crystal	space group	theory	remark	result
orthorhombic YFeN2	Pnma, No. 62	r²SCAN	-	largest atomic magnetic moment 3.08 μB; Js 0.00 T; ferromagnetic stabilization energy relative to the lowest competing magnetic order -352 meV per magnetic atom
monoclinic NaScCrF6	Pc, No. 7	r2SCAN+U	the magnetic order is undecided	largest atomic magnetic moment 3.14 μB; Js 0.39 T; ferromagnetic stabilization energy relative to the lowest competing magnetic order 0.0 meV per magnetic atom
orthorhombic Sr4MnO5	Cmcm, No. 63	r²SCAN	-	largest atomic magnetic moment 3.03 μB; Js 0.00 T; absolute spin polarisation at the Fermi level 0.0 %; ferromagnetic stabilization energy relative to the lowest competing magnetic order -40 meV per magnetic atom
CrF4	Fdd2	r2SCAN+rVV10	the magnetic order is undecided	largest atomic magnetic moment 1.59 μB; Js 0.37 T; ferromagnetic stabilization energy relative to the lowest competing magnetic order 0.0 meV per magnetic atom